Simulation summary

When the (001) surface of HfCuGe in I4/mmm (13.3 Å film) is calculated with revPBE, the work function Φ is 3.0 eV.